Calculated properties

Q: What does DFT-PBE give for NbMo7N8 in P3m1 (-2% uniaxial strain along [0001])?
A: The a-axis length is 5.802 Å, the c lattice constant is 5.572 Å, the density is 8.961 g/cm3, the average nearest-neighbor distance is 2.155 Å, the shortest bond length from Mo to its first coordination sphere is 2.148 Å and the longest center-to-vertex distance in the Mo coordination polyhedron is 2.208 Å.

Q: What does MACE-MPA-0 (machine-learned potential) give for W2MoO9 in P-3m1 (+3.6% biaxial strain in the (0001) plane)?
A: The energy difference ΔE with respect to the unstrained lattice is 29.26 meV per atom and the half-trace of the in-plane stress tensor (compression negative) is 8.863 GPa.

Task: estimate the DFT-PBE result for ordered In0.5Ga0.5P in P3m1.
Answer: density 4.332 g/cm3, average nearest-neighbor distance 2.450 Å, a-axis length 4.042 Å, c lattice constant 13.36 Å and average distance from the P site to its 4 nearest neighbors 2.486 Å

Q: What does revPBE give for YScGaN3 in I4mm (on the lattice of YScInN3)?
A: The calculated VBM–CBM gap is 0.40 eV.

Task: estimate the DFT-PBE result for Sc2Ru3Ni3C2 in P-4m2 (remark: without LO-TO splitting).
Answer: ω_max(Γ) 633 cm-1

Q: What does r²SCAN+D4 give for CaBAs in C2/m?
A: The N(E) within ~0.2 eV of E_F is 0.706 states/eV per atom.

Task: estimate the DFT-PBEsol result for In4N3As in Pmm2.
Answer: a-axis length 3.655 Å, lattice constant b 7.523 Å, c lattice constant 5.244 Å, density 6.636 g/cm3, average nearest-neighbor distance 2.227 Å and shortest bond length from In to its first coordination sphere 2.158 Å

Q: What does DFT-PBEsol give for Co3Ag3Sb2 in P4mm?
A: The atomic volume is 15.6 Å3/atom.

Q: What does GFN1-xTB (tight binding) give for ordered Ge0.125Si0.875 in P-43m (-2% uniaxial strain along [111])?
A: The atomic volume is 22.0 Å3/atom.

Q: What does DFT-PBEsol give for WMoIr2Co4 in Amm2?
A: The atomic volume is 12.4 Å3/atom.

Q: What does PET-OMat-S (machine-learned potential) give for a sheet of MoReSe4 (-1.5% biaxial strain in its plane)?
A: The energy difference ΔE with respect to the unstrained lattice is 3.934 meV per atom and the mean in-plane stress (σ_xx + σ_yy)/2 (negative in compression) is -1.380 N/m.

Q: What does MACE-MPA-0+D3(BJ) (machine-learned potential) give for WMoSe2Te2 in P3m1 (-0.8% uniaxial strain along [1-100])?
A: The lowest zone-center optical phonon frequency (negative if imaginary) is 18.35 cm-1.

Task: estimate the SevenNet-l3i5 (machine-learned potential) result for BaAl2ZrO6 in R32.
Answer: formation enthalpy -2.83 eV atom⁻¹

Q: What does DFT-PBEsol give for Ti3MoSi2C6 in C2 (-1% biaxial strain in the (001) plane)?
A: The calculated VBM–CBM gap is 0.00 eV.

Q: What does r²SCAN+D3(BJ) give for Al4P3As in R3m (+4.5% shear strain between [1-100] and [0001])?
A: The effective mass of electrons is 0.33 mₑ.

Q: What does DFT-PBEsol give for Ag4FCl3 in P4/mmm?
A: The a-axis length is 3.800 Å, the c lattice constant is 10.44 Å, the density is 6.135 g/cm3, the average nearest-neighbor distance is 2.492 Å, the shortest bond length from F to its first coordination sphere is 2.371 Å and the longest center-to-vertex distance in the F coordination polyhedron is 2.371 Å.